Q: What does r²SCAN+D3(BJ)-ATM+SOC give for rhombohedral ordered K2.5Li0.5Sb in R-3m, #166?
A: The hole eff. mass (directional harmonic avg.) is 1.133 m0.

Q: What does PBEsol give for a (0 1 0)-oriented monoclinic Ge2Bi2Se5 surface in Cm, #8 (film 8.6 angstroms in thickness)?
A: The surface energy γ is 0.3 J m-2.

Task: estimate the r²SCAN+rVV10 result for monoclinic Pb4SnS3Se2 in Cm, #8 (remark: doubtful).
Answer: hole eff. mass (directional harmonic avg.) 0.186 m0

Task: estimate the r²SCAN+D3(BJ)-ATM result for a (11-20)-oriented hexagonal V4ZnC2S surface in P-6m2, #187 (film 7.5 angstroms in thickness).
Answer: surface energy γ 2.6 J m-2

Q: What does LDA give for CoTeBr in Pmmn (remark: doubtful)?
A: The mean density of states in a window of roughly ±0.2 eV centred on EF is 0.600 states/eV per atom.

Task: estimate the GAM result for neutral In_{Co} in trigonal Zr3Co2In3 in P31m, #157 (simulation box of 24 atoms).
Answer: mean density of states in a window of roughly ±0.4 eV centred on EF 0.630 states/eV per atom

Q: What does PBEsol give for a neutral Ga-on-P antisite in Ga3AlPAs3 in Pmm2 (32-atom cell, from the pure elements)?
A: The formation energy is 2.7 eV.

Task: estimate the SCAN result for a (0 1 0)-oriented monoclinic CaAs2 surface in P2_1/m, #11 (film 5.7 angstroms in thickness) (remark: doubtful: it includes the strain energy of another functional's geometry).
Answer: surface energy γ 0.8 J m-2

Task: estimate the PET-OMat-S (machine-learned potential) result for Sr_{Ba} in tetragonal barium oxide (BaO) in P4_2/mnm, #136 (1 of 16 replaced).
Answer: substitution energy E_sub -0.3 eV

Task: estimate the r²SCAN result for a (1 1 0)-oriented orthorhombic CsKAgSb surface in Ama2, #40 (film 5.1 angstroms in thickness).
Answer: ionisation energy 2.2 eV

Q: What does PET-OMat-S (machine-learned potential) give for Al substituting for Pt in PtAg3 in Pm-3m (1 in 8)?
A: The substitution energy E_sub is -0.4 eV.

Task: estimate the LDA result for tetragonal Ag2CuVTe4 in P-42m, #111.
Answer: V/N 27 Å³ per atom

Q: What does HSE06 give for tetragonal MgPd5Ag4 in P4/mmm, #123?
A: The mean density of states in a window of roughly ±0.2 eV centred on EF is 0.183 states/eV per atom.

Q: What does HSEsol give for the (110) surface of FeRh5Ga4 in P4/mmm (6.3 Å film)?
A: The net magnetic moment μ is 0.5 Bohr magnetons per atom.

Task: estimate the LDA result for Ge substituting for Al in H6AlO4I in C2/c (1 in 4).
Answer: total magnetization of the cell 1 μB and maximum local spin moment 0.611 μB

Task: estimate the r²SCAN+rVV10 result for Mn_{Ir} in tetragonal IrCoPt in I4mm, #107 (1 of 18 replaced) (remark: doubtful).
Answer: total magnetization of the cell 2.791 μB

Q: What does HSE06 give for a (0 1 0)-oriented monoclinic Sr2Pt2In surface in C2/c, #15 (film 8.9 angstroms in thickness)?
A: The calculated electronic band gap is 0.0 eV.

Task: estimate the PBEsol result for orthorhombic Pt6Ni5Si in Cmmm, #65 (remark: without LO-TO splitting).
Answer: highest-frequency Γ mode without LO–TO splitting 301 cm-1

Q: What does WC give for Y_{Sr} in tetragonal ordered Sr2Sb0.5As0.5 in P4/mmm, #123 (1 of 16 replaced)?
A: The mean density of states in a window of roughly ±0.4 eV centred on EF is 0.862 states/eV per atom.

Task: estimate the r²SCAN result for a (1 0 0)-oriented tetragonal TiPtAu surface in P4/nmm, #129 (film 10.1 angstroms in thickness).
Answer: calculated electronic band gap 0.0 eV

Task: estimate the PBEsol result for the (11-20) surface of SrCa2Mg2Ga2 in R-3m (12.1 Å film).
Answer: mean density of states in a window of roughly ±0.2 eV centred on EF 0.681 states/eV per atom

Task: estimate the HSE06 result for neutral Sn_{Te} in orthorhombic Ag2ZnSnS2Te2 in Fmm2, #42 (pure-element reservoirs, 32-atom supercell).
Answer: formation energy 0.7 eV

Q: What does HSE06 give for tetragonal Fe8Al in I4/mmm, #139?
A: The mean density of states in a window of roughly ±0.4 eV centred on EF is 0.378 states/eV per atom, the spin polarization near the Fermi level is -46.42 % and the maximum local spin moment is 2.991 μB.

Q: What does optB88-vdW give for neutral V_{P} (site 1 of 2) in triclinic ordered Ta0.5Nb0.5As0.5P0.5 in P1, #1 (simulation box of 24 atoms)?
A: The mean density of states in a window of roughly ±0.4 eV centred on EF is 0.418 states/eV per atom.

Q: What does rev-vdW-DF2 give for orthorhombic ordered Zr0.5Ti0.5TaN2 in Pmm2, #25 (biaxially strained by -1% in the ordered crystal's own (001) plane)?
A: The mean density of states in a window of roughly ±0.4 eV centred on EF is 0.357 states/eV per atom.

Task: estimate the LDA+U result for BaEu3H4Cl4 in I4mm.
Answer: maximum local spin moment 6.750 μB

Task: estimate the PBEsol result for the (110) surface of Mo2C in Pbcn (7.4 Å film).
Answer: mean density of states in a window of roughly ±0.2 eV centred on EF 0.734 states/eV per atom

Task: estimate the r²SCAN result for Cl_{O} (site 4 of 4) in tetragonal Cs2V5O13 in I4mm, #107 (1 of 26 replaced) (remark: doubtful).
Answer: calculated largest gap near EF 1.736 eV

Task: estimate the PET-MAD-S 1.6 (machine-learned potential) result for trigonal Ag2Al3 in P-3m1, #164.
Answer: V/N 18 Å³ per atom

Q: What does PBEsol give for Ir_{Ga} in cubic FeCo2Ga in Fm-3m, #225 (1 of 8 replaced)?
A: The substitution energy E_sub is 1.5 eV.

Q: What does EAM (force field) give for a (0 0 1)-oriented monoclinic Ni2Cu surface in C2/c, #15 (film 10.1 angstroms in thickness)?
A: The surface energy γ is 2.7 J m-2.

Q: What does r²SCAN+rVV10 give for monoclinic GeSeTe in P2_1/m, #11?
A: The formation energy from the elements is -0.1 eV atom⁻¹.